Simulation summary

ZnGa2TeSe3 [P1] by r2SCAN+rVV10 => isochoric specific heat at 298 K 0.291 J/(g K)
PrAsO4 [I41/a] by DFT-r2SCAN => isochoric specific heat at 298 K 0.395 J/(g K)
Cu3ZnF8 [P1] by DFT-r2SCAN => isochoric specific heat at 298 K 0.627 J/(g K)
half-Heusler HfCoAs by DFT-r2SCAN => isochoric specific heat at 298 K 0.222 J/(g K)
PbInBr3 [P21/m] by r2SCAN+rVV10 => isochoric specific heat at 298 K 0.220 J/(g K)
potassium aluminum carbonate hydroxide [Cmcm] by DFT-r2SCAN => isochoric specific heat at 298 K 0.881 J/(g K)
potassium hexafluoroarsenate [R-3] by DFT-r2SCAN => isochoric specific heat at 298 K 0.692 J/(g K)
Li5TaO5 [C2/m] by DFT-r2SCAN => isochoric specific heat at 298 K 0.685 J/(g K)
MnFe(PO4)2 [Pmn21] by r2SCAN+U => isochoric specific heat at 298 K 0.646 J/(g K)
olivine-type Mg2GeSe4 by DFT-r2SCAN => isochoric specific heat at 298 K 0.374 J/(g K)
Li2NiO2 [Immm] by r2SCAN+U => isochoric specific heat at 298 K 0.847 J/(g K)
La2AgAlTe5 [Cmc21] by r2SCAN+rVV10 => isochoric specific heat at 298 K 0.207 J/(g K)
β-lead tellurite by DFT-r2SCAN => isochoric specific heat at 298 K 0.270 J/(g K)
Mn(SCN)2 [C2/m] by r2SCAN+rVV10 => isochoric specific heat at 298 K 0.758 J/(g K)
YSc5N6 [C2/m] by DFT-r2SCAN => isochoric specific heat at 298 K 0.580 J/(g K)
La2ZnSe4 [Fd-3m] by r2SCAN+rVV10 => isochoric specific heat at 298 K 0.257 J/(g K)